ZnRh4La2Ge3 [P-4m2, no. 115] by r2SCAN meta-GGA -> worst-axis ρ_0λ 33.2 ×10⁻¹⁶ Ω m²
Ni2RhSb [I-4m2] by r2SCAN meta-GGA -> worst-axis ρ_0λ 13.1 ×10⁻¹⁶ Ω m²
MoFe14Ge [Cmmm] by r2SCAN meta-GGA -> worst-axis ρ_0λ 23.5 ×10⁻¹⁶ Ω m², current spin polarization 37 %
Ti4In5Al [P4/m] by r2SCAN meta-GGA -> worst-axis ρ_0λ 40.8 ×10⁻¹⁶ Ω m²
GaRhCe [Pnma, no. 62] by r2SCAN meta-GGA -> worst-axis ρ_0λ 23.1 ×10⁻¹⁶ Ω m², current spin polarization -39 %
CuPd3Ba2 [R-3m, no. 166] by r2SCAN meta-GGA -> worst-axis ρ_0λ 21.4 ×10⁻¹⁶ Ω m²
Bi2AgPd5 [I4/mmm, no. 139] by r2SCAN meta-GGA -> worst-axis ρ_0λ 16.7 ×10⁻¹⁶ Ω m²
NiMg2CaBa [P4/mmm, no. 123] by r2SCAN meta-GGA -> worst-axis ρ_0λ 25.7 ×10⁻¹⁶ Ω m², current spin polarization 13 %
Ga2WZr6 [P-62m, no. 189] by r2SCAN meta-GGA -> worst-axis ρ_0λ 31.2 ×10⁻¹⁶ Ω m²
Ga2Ca2Si [C2/m, no. 12] by r2SCAN meta-GGA -> worst-axis ρ_0λ 137 ×10⁻¹⁶ Ω m²
Nb3WB4 [Pm] by r2SCAN meta-GGA -> worst-axis ρ_0λ 15.6 ×10⁻¹⁶ Ω m²
NpFeC2 [Amm2] by r2SCAN meta-GGA -> worst-axis ρ_0λ 41.2 ×10⁻¹⁶ Ω m²
Pt2Pd2Sr2P3 [I-4m2, no. 119] by r2SCAN meta-GGA -> worst-axis ρ_0λ 63.1 ×10⁻¹⁶ Ω m²
Zn8IrNi2 [C2/m, no. 12] by r2SCAN meta-GGA -> worst-axis ρ_0λ 16.7 ×10⁻¹⁶ Ω m²
KMg3C4O12 [R32, no. 155] by r2SCAN meta-GGA -> worst-axis ρ_0λ 920 ×10⁻¹⁶ Ω m², current spin polarization -100 %
SnInTi4N2 [P-6m2, no. 187] by r2SCAN meta-GGA -> worst-axis ρ_0λ 29.2 ×10⁻¹⁶ Ω m²
CrFeP2 [Pmc21] by r2SCAN meta-GGA -> worst-axis ρ_0λ 455 ×10⁻¹⁶ Ω m²
GaPdSr4 [C2/c, no. 15] by r2SCAN meta-GGA -> worst-axis ρ_0λ 51.0 ×10⁻¹⁶ Ω m², current spin polarization 7 %
BiZn2Ca5 [I4/mcm, no. 140] by r2SCAN meta-GGA -> worst-axis ρ_0λ 43.6 ×10⁻¹⁶ Ω m², current spin polarization -22 %
NiNdGe2 [Cmcm, no. 63] by r2SCAN meta-GGA -> worst-axis ρ_0λ 23.3 ×10⁻¹⁶ Ω m²
In5CuPtSr [Imm2, no. 44] by r2SCAN meta-GGA -> worst-axis ρ_0λ 22.8 ×10⁻¹⁶ Ω m²
Ba5Sr2Au4 [C2/m] by r2SCAN meta-GGA -> worst-axis ρ_0λ 45.4 ×10⁻¹⁶ Ω m², current spin polarization 5 %
AlVGe [Fdd2, no. 43] by r2SCAN meta-GGA -> worst-axis ρ_0λ 34.2 ×10⁻¹⁶ Ω m²
Sc5Sb2As2 [Cmce] by r2SCAN meta-GGA -> worst-axis ρ_0λ 42.2 ×10⁻¹⁶ Ω m², current spin polarization 26 %